| Compound | Symmetry | Functional | Energy of mixing ΔE<sub>mix</sub> (reference states: MgHgZn<sub>2</sub>Se<sub>4</sub> and MgHgZn<sub>2</sub>Te<sub>4</sub>, both in space group I-42m) [meV atom⁻¹] |
|---|---|---|---|
| ordered Mg<sub>0.25</sub>Hg<sub>0.25</sub>Zn<sub>0.5</sub>Te<sub>0.5</sub>Se<sub>0.5</sub> | C2, #5 | HSE06 hybrid DFT | 9.682 |